{"formula": "reaction Al(acac)Cl2* → AlCl2* + acac* on Al/Cu-terminated η2-CuAl(001) (axes b < c < a)", "case": "acac: acetylacetonate", "xc": "rev-vdW-DF2", "remark": "this method puts whole depositions too far uphill", "ΔE_rxn (species adsorbed separately) [eV]": 0.91}